First-principles data

formula  symmetry  case  measured  method  result
Mg4GeSnO8  P3m1  -  -  MACE-MPA-0 (machine-learned potential)  shear modulus (Hill average) 38.26 GPa; Young's modulus (Hill average) 102.1 GPa; elastic constant C11 140.9 GPa; elastic constant C12 79.47 GPa; elastic constant C13 56.32 GPa; elastic constant C33 285.8 GPa
In3PAsSb  P3m1  -  -  PET-OMat-S (machine-learned potential)  shear modulus (Hill average) 21.69 GPa; Young's modulus (Hill average) 56.05 GPa; elastic constant C11 76.85 GPa; elastic constant C12 29.71 GPa; elastic constant C13 26.28 GPa; elastic constant C33 86.54 GPa
face-centered cubic platinum  -  -  shear modulus 61 GPa (fcc, commercial purity), Young's modulus 167 GPa (polycrystal, drawn), C11 347 GPa (fcc), C12 250.7 GPa (cubic, single crystal), C44 76.5 GPa (fcc), Poisson's ratio 0.39 (fcc, 293 K)  EAM (force field)  shear modulus (Hill average) 62.12 GPa; Young's modulus (Hill average) 173.6 GPa; elastic constant C11 341.8 GPa; elastic constant C12 250.0 GPa; elastic constant C44 76.08 GPa; Poisson's ratio (Hill average) 0.397
BTO (BaTiO3)  Pm-3m  at the lattice parameters of BaSnO3  unstrained BaTiO3 (cubic, Pm-3m): Young's modulus 120 GPa (ceramic, above Tc), C11 214 GPa, C12 140 GPa, C44 119 GPa; unstrained BaTiO3 (tetragonal, P4mm): shear modulus 67 GPa (polycrystal, 293 K)  PBEsol  shear modulus (Hill average) 83.73 GPa; Young's modulus (Hill average) 199.7 GPa; elastic constant C11 189.5 GPa; elastic constant C12 67.48 GPa; elastic constant C44 103.5 GPa